Computed values

Q: What does r2SCAN+rVV10 give for MoCl5 adsorbed on GaN(0001), with NH2 on three in four of the top Ga atoms and NH3 on the rest (coverage 0.95 per nm², intact) (remark: the gap nearly closes, so it's sensitive to the cell and method; the slab has an unscreened polarization field)?
A: The smallest interatomic distance between non-bonded adsorbate Cl and surface H atoms is 2.65 Å and the maximum change in Mo–Cl bond length upon adsorption is 0.095 Å.